First-principles data

Crystal  Space group  Case  lab value  Theory  Remark  Result
cinnabar-type mercury(II) selenide  -  -  HgSe (sphalerite, F-43m): density = 8.25 g/cm³  r²SCAN+D4  -  density 8.68 g/cm³; energy above competing phases -157 meV/atom
SrIn2Sn  P4/mmm  -  -  r²SCAN  -  theoretical band gap 0.00 eV
Li2Zn2Se3  R-3m  temperature: 300, bands: hse06, carriers: holes, doping: 19  -  strained cells' stresses (r²SCAN+rVV10)  -  longitudinal modulus, as AMSET was given it 63 GPa
SrMgH4  Cmc2_1  -  -  r²SCAN+rVV10  -  volume 12.2 Å³/atom
lithium tetrahydridoborate (LiBH4)  P2_13  -  -  HSE06  -  theoretical least direct gap 7.48 eV
MgV2Al4Si  Pmm2  -  -  PBE  -  formation energy -0.18 eV/atom
RhSe  P63/mmc  -  -  r²SCAN  -  theoretical band gap 0.00 eV
scandium oxide chloride (ScOCl)  Pmmn  -  -  r²SCAN+rVV10  -  highest vibration at Γ, without the longitudinal shift 594 cm⁻¹; strongest Raman line between 120 and 400 cm⁻¹ 207 cm⁻¹; scattering efficiency of the strongest Raman line between 120 and 400 cm⁻¹ 149.9 10⁻⁹ per cm and steradian; scattering efficiency of all the Raman lines between 120 and 400 cm⁻¹, longitudinal ones aside 310.5 10⁻⁹ per cm and steradian; share of the strongest Raman line between 120 and 400 cm⁻¹ in the spectrum's area 30 %
Pb2B2O5  P-1  -  -  r²SCAN  -  density 6.71 g/cm³; energy above competing phases 29 meV/atom; cohesive energy 5.61 eV/atom
CsCuS  Cmcm  -  -  HSE06  -  formation energy -0.89 eV/atom
Sr5Ga5Si3H2  R3m  -  -  r²SCAN  -  density 4.21 g/cm³; energy above competing phases 30 meV/atom; cohesive energy 3.36 eV/atom; states at Fermi level 0.27 per eV per atom
BaAsS3  P21/c  -  -  r²SCAN  -  electronic permittivity by r2SCAN 4.75
Ca(OH)I  P6_3mc  -  -  r²SCAN+rVV10  -  volume 19.5 Å³/atom
LaCBr  C2/m  -  -  r²SCAN  -  magnetic moment 0.00 μB/atom
NaHfF5  Pnma  -  -  r²SCAN  without LO-TO splitting  highest zone-center phonon 611 cm-1
Ta2TcRu  Fm-3m  -  -  r²SCAN  -  formation energy -0.48 eV/atom